Simulation summary

- In-Zn-O in the amorphous phase (In:Zn at. ratio 5:1), O atom (bonded to 3 In and 1 Zn; 3.98 Å from the defect) (the higher in coupling of 2 such) at interstitial H (charge +1; as a hydroxyl; nearest metals In at 2.6 Å, In at 2.7 Å, In at 2.7 Å, In at 2.8 Å and In at 2.8 Å): HSE06 on r2SCAN geometries (remark: such values missed their lab check; a learned potential made the glass) ¹⁷O quadrupolar coupling constant C_Q 4.33 MHz
- amorphous In-Ga-Zn oxide (In:Ga:Zn = 2:3:1), O atom (bonded to 3 In at 2.12 to 2.16 Å), defect-free, quenched sample 8: HSE06 on r2SCAN geometries (remark: such values missed their lab check; a learned potential made the glass) ¹⁷O quadrupolar coupling constant C_Q 5.49 MHz
- a-InGaZnO (In:Ga:Zn = 1:1:2), O atom (bonded to 1 In, 1 Ga and 1 Zn; 3.72 Å from the defect) at an O vacancy (charge 0; the missing O was bonded to 2 In and 1 Ga; nearest metals Ga at 1.5 Å, In at 1.7 Å, In at 2.2 Å, Ga at 3.3 Å and Ga at 3.5 Å): HSE06 on r2SCAN geometries (remark: such values missed their lab check; a learned potential made the glass) ¹⁷O quadrupolar coupling constant C_Q 3.99 MHz
- a-InGaZnO (In:Ga:Zn = 3:1:1), O atom (bonded to 4 In; 3.88 Å from the defect) at interstitial H (charge -1; as a hydroxyl; nearest metals Zn at 2.3 Å, In at 2.4 Å, In at 2.5 Å, In at 3.0 Å and In at 3.2 Å): LAK on r2SCAN geometries (remark: such values missed their lab check; a learned potential made the glass; it may ionize in a larger cell; metals trap two of the electrons, and in HSE06 such forms are almost never as stable as charge +1) ¹⁷O quadrupolar coupling constant C_Q -2.54 MHz
- a-InGaZnO (In:Ga:Zn = 2:1:3), O atom (bonded to 2 Ga and 2 Zn at 1.84 to 2.14 Å), pristine, quenched model 7: HSE06 on r2SCAN geometries (remark: such values missed their lab check; a learned potential made the glass; the sign means little, as η is near 1) ¹⁷O quadrupolar coupling constant C_Q -2.74 MHz
- In-Zn-O in the amorphous phase (In:Zn at. ratio 1:2), O atom (bonded to 1 In and 3 Zn; 2.68 Å from the defect) at an O vacancy with one H 2.5 Å away (charge -1; as H on metal; the missing O was bonded to 1 In and 3 Zn; the metals nearest to the vacant site are In at 1.6 Å, Zn at 1.8 Å, Zn at 1.8 Å, Zn at 2.1 Å and In at 3.4 Å): LAK on r2SCAN geometries (remark: such values missed their lab check; a learned potential made the glass; it may ionize in a larger cell; metals trap two of the electrons, and in HSE06 such forms are almost never as stable as charge +1) ¹⁷O quadrupolar coupling constant C_Q -3.19 MHz
- In-Zn-O in the amorphous phase (In:Zn at. ratio 1:1), O atom (bonded to 1 In and 2 Zn; to 2 In and 2 Zn without the defect; 2.84 Å from the defect) at an O vacancy with one H 3.4 Å away (charge -1; as H on metal; the missing O was bonded to 3 In and 1 Zn; the metals nearest to the vacant site are Zn at 1.6 Å, In at 1.9 Å, In at 1.9 Å, In at 2.8 Å and In at 3.4 Å): r2SCAN meta-GGA (remark: such values missed their lab check; a learned potential made the glass; it may ionize in a larger cell; metals trap two of the electrons, and in HSE06 such forms are almost never as stable as charge +1) ¹⁷O quadrupolar coupling constant C_Q 5.30 MHz, asymmetry parameter η of the electric field gradient tensor 0.12
- In-Zn-O in the amorphous phase (In:Zn at. ratio 1:3), O atom (bonded to 1 In and 3 Zn; 3.69 Å from the defect) at interstitial H (charge -1; as a hydroxyl; nearest metals Zn at 2.2 Å, Zn at 2.4 Å, Zn at 2.5 Å, Zn at 2.5 Å and Zn at 2.6 Å): LAK on r2SCAN geometries (remark: such values missed their lab check; a learned potential made the glass; it may ionize in a larger cell; metals trap two of the electrons, and in HSE06 such forms are almost never as stable as charge +1) ¹⁷O quadrupolar coupling constant C_Q -0.90 MHz
- amorphous Ga-Zn oxide (Ga:Zn = 1:5), O atom (bonded to 4 Zn; 3.10 Å from the defect) at an O vacancy holding two H (charge 0; as two H on metals; the missing O was bonded to 2 Ga and 1 Zn; nearest metals Ga at 1.8 Å, Zn at 2.0 Å, Ga at 2.8 Å, Zn at 3.2 Å and Zn at 3.3 Å): HSE06 on r2SCAN geometries (remark: such values missed their lab check; a learned potential made the glass; includes a lasting rearrangement of the glass; the sign means little, as η is near 1) ¹⁷O quadrupolar coupling constant C_Q -2.89 MHz
- amorphous In-Ga-Zn oxide (In:Ga:Zn = 1:1:4), O atom (bonded to 4 Zn; 3.14 Å from the defect) at an O vacancy with one H 4.2 Å away (charge -1; as H on metal; the missing O was bonded to 4 Zn; the metals nearest to the vacant site are Zn at 1.5 Å, Zn at 1.7 Å, In at 2.1 Å, Zn at 2.7 Å and Zn at 3.3 Å): LAK on r2SCAN geometries (remark: such values missed their lab check; a learned potential made the glass; it may ionize in a larger cell; metals trap two of the electrons, and in HSE06 such forms are almost never as stable as charge +1) ¹⁷O quadrupolar coupling constant C_Q -2.12 MHz
- amorphous Ga-Zn oxide (Ga:Zn = 5:1), O atom (bonded to 2 Ga and 1 Zn; 3.51 Å from the defect) at an O vacancy (charge +2; the missing O was bonded to 2 Ga and 1 Zn; nearest metals Ga at 1.8 Å, Zn at 2.4 Å, Ga at 2.5 Å, Ga at 3.2 Å and Ga at 3.5 Å): r2SCAN meta-GGA (remark: such values missed their lab check; a learned potential made the glass) ¹⁷O quadrupolar coupling constant C_Q -5.76 MHz, asymmetry parameter η of the electric field gradient tensor 0.10
- In-Ga-O in the amorphous phase (In:Ga at. ratio 1:2), O atom (bonded to 1 In and 2 Ga at 1.86 to 2.17 Å), pristine, quenched model 7: r2SCAN meta-GGA (remark: such values missed their lab check; a learned potential made the glass) ¹⁷O quadrupolar coupling constant C_Q 4.49 MHz, asymmetry parameter η of the electric field gradient tensor 0.86
- amorphous InGaZnO4, O atom (bonded to 3 Ga; 2.63 Å from the defect) at an O vacancy holding one H (charge -1; as H on metal; the missing O was bonded to 1 In, 2 Ga and 1 Zn; nearest metals Zn at 1.9 Å, Ga at 1.9 Å, In at 2.5 Å, Ga at 2.9 Å and Ga at 3.1 Å): LAK on r2SCAN geometries (remark: such values missed their lab check; a learned potential made the glass; it may ionize in a larger cell; metals trap two of the electrons, and in HSE06 such forms are almost never as stable as charge +1; includes a lasting rearrangement of the glass) ¹⁷O quadrupolar coupling constant C_Q 5.26 MHz
- amorphous In-Ga oxide (In:Ga = 2:1), O atom (bonded to 3 In; to 3 In and 1 Ga without the defect; 3.16 Å from the defect) at an O vacancy holding one H (charge -1; as H on metal; the missing O was bonded to 1 In and 2 Ga; nearest metals Ga at 1.7 Å, Ga at 1.9 Å, In at 1.9 Å, In at 3.2 Å and In at 3.3 Å): r2SCAN meta-GGA (remark: such values missed their lab check; a learned potential made the glass; it may ionize in a larger cell; metals trap two of the electrons, and in HSE06 such forms are almost never as stable as charge +1) ¹⁷O quadrupolar coupling constant C_Q 3.79 MHz, asymmetry parameter η of the electric field gradient tensor 0.76
- In-Zn-O in the amorphous phase (In:Zn at. ratio 1:5), O atom (bonded to 4 Zn at 1.96 to 2.04 Å) (the lower in coupling of 2 such), pristine, quenched model 5: HSE06 on r2SCAN geometries (remark: such values missed their lab check; a learned potential made the glass; the sign means little, as η is near 1) ¹⁷O quadrupolar coupling constant C_Q -2.63 MHz
- a-InGaZnO (In:Ga:Zn = 5:1:6), O atom (bonded to 3 In and 1 Zn; 3.80 Å from the defect) at an O vacancy holding one H (charge +1; as H on metal; the missing O was bonded to 3 In; nearest metals In at 2.1 Å, In at 2.3 Å, In at 2.5 Å, Zn at 3.4 Å and In at 3.5 Å): HSE06 on r2SCAN geometries (remark: such values missed their lab check; a learned potential made the glass) ¹⁷O quadrupolar coupling constant C_Q 3.08 MHz
- amorphous In-Zn oxide (In:Zn = 2:1), O atom (bonded to 3 In at 2.09 to 2.12 Å), defect-free, quenched sample 6: HSE06 on r2SCAN geometries (remark: such values missed their lab check; a learned potential made the glass) ¹⁷O quadrupolar coupling constant C_Q 5.23 MHz
- amorphous In-Ga-Zn oxide (In:Ga:Zn = 1:4:1), O atom (bonded to 3 Ga; 3.72 Å from the defect) at interstitial H (charge -1; as a hydroxyl; nearest metals Zn at 2.3 Å, Ga at 2.3 Å, In at 2.5 Å, Ga at 2.8 Å and Ga at 3.0 Å): LAK on r2SCAN geometries (remark: such values missed their lab check; a learned potential made the glass; metals trap two of the electrons, and in HSE06 such forms are almost never as stable as charge +1) ¹⁷O quadrupolar coupling constant C_Q 3.66 MHz
- a-InGaZnO (In:Ga:Zn = 1:3:2), O atom (bonded to 1 In, 1 Ga and 2 Zn at 1.85 to 2.41 Å), pristine, quenched model 8: r2SCAN meta-GGA (remark: such values missed their lab check; a learned potential made the glass) ¹⁷O quadrupolar coupling constant C_Q -2.15 MHz, asymmetry parameter η of the electric field gradient tensor 0.72
- Ga-Zn-O in the amorphous phase (Ga:Zn at. ratio 1:2), O atom (bonded to 2 Ga and 2 Zn; 3.23 Å from the defect) at interstitial H (charge -1; as a hydroxyl; nearest metals Zn at 2.4 Å, Zn at 2.4 Å, Zn at 2.4 Å, Zn at 2.7 Å and Ga at 2.9 Å): HSE06 on r2SCAN geometries (remark: such values missed their lab check; a learned potential made the glass; it may ionize in a larger cell; metals trap two of the electrons, and in HSE06 such forms are almost never as stable as charge +1; includes a lasting rearrangement of the glass; the sign means little, as η is near 1) ¹⁷O quadrupolar coupling constant C_Q -2.23 MHz
- amorphous In-Ga oxide (In:Ga = 1:5), O atom (bonded to 3 Ga at 1.82 to 1.91 Å), defect-free, quenched sample 7: HSE06 on r2SCAN geometries (remark: such values missed their lab check; a learned potential made the glass) ¹⁷O quadrupolar coupling constant C_Q 4.97 MHz
- Ga-Zn-O in the amorphous phase (Ga:Zn at. ratio 2:1), O atom (bonded to 2 Ga and 1 Zn at 1.83 to 1.97 Å), pristine, quenched model 8: HSE06 on r2SCAN geometries (remark: such values missed their lab check; a learned potential made the glass) ¹⁷O quadrupolar coupling constant C_Q 5.67 MHz
- amorphous In-Ga-Zn oxide (In:Ga:Zn = 1:3:6), O atom (bonded to 1 Ga and 2 Zn; 3.29 Å from the defect) at an O vacancy holding one H (charge +1; as H on metal; the missing O was bonded to 4 Zn; nearest metals Zn at 2.0 Å, Zn at 2.0 Å, Zn at 2.9 Å, Zn at 2.9 Å and Zn at 3.3 Å): r2SCAN meta-GGA (remark: such values missed their lab check; a learned potential made the glass) ¹⁷O quadrupolar coupling constant C_Q 3.28 MHz, asymmetry parameter η of the electric field gradient tensor 0.22
- In-Ga-O in the amorphous phase (In:Ga at. ratio 1:1), O atom (bonded to 1 In and 2 Ga; 2.65 Å from the defect) at interstitial H (charge -1; as a hydroxyl; nearest metals Ga at 2.3 Å, Ga at 2.6 Å, In at 2.6 Å, In at 2.9 Å and Ga at 3.1 Å): LAK on r2SCAN geometries (remark: such values missed their lab check; a learned potential made the glass; metals trap two of the electrons, and in HSE06 such forms are almost never as stable as charge +1; includes a lasting rearrangement of the glass) ¹⁷O quadrupolar coupling constant C_Q 4.64 MHz